formula & functional & nearest-neighbor Fe distance at the lowest-energy site [Å] & perpendicular height over the clean surface's highest atom, in the most favorable site [Å] & Bader partial charge at the energetically preferred site [e] & absolute value of the Hirshfeld-projected spin moment on the adatom, most stable site [Bohr magnetons] \\
\hline
individual In atom on the (100) surface of Fe & RPBE & 2.76 & 1.74 & -0.03 & 0.25 \\